Simulation summary

We ran r²SCAN molecular dynamics on the recoil ejection of F from the surface of hydroxylated monoclinic HfO2(-111), with 2.3 terminal OH and 2.3 bridging OH per nm², then modified (added HF: 0.8 per nm²) (kick along the outward normal to the F atom, which has 1 F-Hf bond to the surface and lies 0.16 Å below the highest atom, 1.31 nm² cell at 0 K) (remark: not checked against measurements; it probably comes clear as an ion, and the cost of making it neutral is counted) and found that its minimum recoil energy for ejection is 7.84 eV and its ratio of the threshold recoil energy T_th to the fixed-atom removal energy E_rem is 1.09.